Simulation summary

crystal, space group, system, theory, remark, result
MoVSe4, Pmma, "neutral Se-on-V antisite, 24-atom cell", PBEsol+DMFT, -, largest screened d-shell local moment in the paramagnetic phase 0.560 μB; largest instantaneous d-shell moment m_inst 1.892 μB
Zr2GaN, "R-3m, No. 166", -, HSE06, -, Debye characteristic temperature from elastic data 475.1 K
MgAuIn, "P-62m, No. 189", "v(Au)^{0} defect (next to 3 In and 6 Mg), 27-atom host supercell", r²SCAN+rVV10, -, N(E) within ~0.4 eV of EF 0.307 states/eV per atom
Ti2NiAl3, "P6_3/mmc, No. 194", "(10-10) surface plane, d_slab = 8.8 Å", r²SCAN, doubtful, surface energy per unit area 1.81 J m⁻²
Na2ScAgF6, "R3, No. 146", "v(Na)^{0} defect (site 2 of 2), 30-atom host supercell", r²SCAN, -, calculated width of the largest electronic gap close to EF 3.786 eV; calculated occupied-unoccupied gap 0.020 eV
HfTa2Nb2, "R-3m, No. 166", "(10-10) surface plane, d_slab = 10.9 Å", BEEF-vdW, -, N(E) within ~0.2 eV of EF 1.309 states/eV per atom
ordered InP0.5Sb0.5, "P-3m1, No. 164", -, HSE06, -, N(E) within ~0.4 eV of EF 0.336 states/eV per atom
ZrTl2Ga, "Fmmm, No. 69", -, vdW-DF3-opt2, -, N(E) within ~0.4 eV of EF 0.390 states/eV per atom
chalcopyrite ZnSnAs2, -, "Pd(Sn) defect, 1-in-8 replacement", r²SCAN+rVV10, -, calculated occupied-unoccupied gap 0.000 eV
ordered In0.8Ga0.2As, "R3m, No. 160", "(11-20) surface plane, d_slab = 8.5 Å", PBEsol+D3(BJ), -, electron affinity (EA) 4.07 eV
SrMnNiAs2, "I-4m2, No. 119", "(100) surface plane, d_slab = 6.0 Å", r²SCAN, -, total magnetic moment per atom 0.55 Bohr magnetons per atom
Zr2Sn, -, "film, in (100) orientation,, thickness ~8 Å, Pb replacing the outermost Sn atoms", LDA, -, N(E) within ~0.2 eV of EF 1.311 states/eV per atom
A15 Nb3Pt, Pm-3n, -, MS-PBEl, -, N(E) within ~0.4 eV of EF 1.063 states/eV per atom
InGa2AlP4, "P1, No. 1", "Si(P) defect (site 4 of 8), 1-in-16 replacement", LDA, -, calculated width of the largest electronic gap close to EF 0.346 eV; calculated occupied-unoccupied gap 0.000 eV
Y2FeIrGa4, "Amm2, No. 38", "Fe(Ga)^{0} defect (next to 1 Fe, 1 Ga and 2 Ir), 32-atom supercell, referenced to the pure elements", PBEsol, not the ground state, energy of formation 1.24 eV
Y5Zn2Bi, I4/mcm, "neutral Zn-on-Y antisite (14-fold site), 32-atom cell", r²SCAN, -, N(E) within ~0.4 eV of EF 0.715 states/eV per atom
Hf3AuCu2Zn3, P-62m, -, PBEsol, without LO-TO splitting, top zone-centre optical mode 228 cm^-1
Pt3Bi2Se2, "I2_13, No. 199", "Br(Se) defect, 1-in-8 replacement", r²SCAN, -, N(E) within ~0.4 eV of EF 0.240 states/eV per atom
ordered Hf0.5Zr0.5Se2, "Pc, No. 7", -, HSE06, -, calculated energy gap 1.39 eV
LaYNi2Ge4, Amm2, "(110) surface, 4.4 Å film", HSE06, -, calculated energy gap 0.00 eV
ScHfRuCo, "P4mm, No. 99", "(110) surface plane, d_slab = 6.7 Å", MACE-MPA-0 (machine-learned potential), -, surface energy per unit area 1.90 J m⁻²
Sr3BiO6, "R-3, No. 148", "Sb(Bi) defect (site 2 of 2), 1-in-4 replacement", rev-vdW-DF2, -, substitution energy -1.49 eV
Cd5SSeTe3, R3m, "(11-20) surface, 8.9 Å film", SCAN+rVV10, -, ionization potential (IP) 5.70 eV
Rh7In, "Fm-3m, No. 225", "Ag(In) defect, 1-in-4 replacement", MS0, -, N(E) within ~0.4 eV of EF 1.018 states/eV per atom
NpCl4, "I4_1/amd, No. 141", "(110) surface plane, d_slab = 17.4 Å", PBEsol, doubtful, N(E) within ~0.2 eV of EF 1.294 states/eV per atom; spin polarization P close to the Fermi level 100 %
Y5Ni2Te, "Fmmm, No. 69", -, PBEsol, -, lattice parameter along the a axis 10.69 Å; lattice parameter b 10.69 Å; cell parameter along the c axis 13.18 Å
La3Y2Au3, "Immm, No. 71", -, PET-OMAD-S (machine-learned potential), -, V/N 27.2 Å³/atom
WGa4, "Im-3m, No. 229", "Nb(W) defect, 1-in-5 replacement", r²SCAN, -, lattice parameter along the a axis 5.879 Å; avg. dopant–NN distance (8 neighbors) 2.571 Å; relative change in mean atomic volume 1.747 %
MnHfF6, R-3, "Nb substituting for Hf, 1 in 4", r²SCAN, -, avg. dopant–NN distance (6 neighbors) 1.988 Å
TiNi4Cu3, "Fmmm, No. 69", "Ta(Ti) defect, 1-in-4 replacement", BEEF-vdW, doubtful: it includes the strain energy of another functional's geometry, substitution energy 0.49 eV
Ca2InGaN2, P4mm, -, vdW-DF-C09, -, N(E) within ~0.4 eV of EF 0.104 states/eV per atom
BaCaMgAu2, "I-4m2, No. 119", -, HSE06, -, N(E) within ~0.4 eV of EF 0.524 states/eV per atom